{"formula": "rhombohedral Sr₂F₃Cl", "sg": "R3m", "xc": "PBEsol+D3(BJ)", "energy of formation [eV per atom]": -3.77}
{"formula": "monoclinic Ge₃SSeTe", "sg": "Cm", "xc": "SCAN", "remark": "doubtful: it includes the strain energy of another functional's geometry", "energy of formation [eV per atom]": -0.13}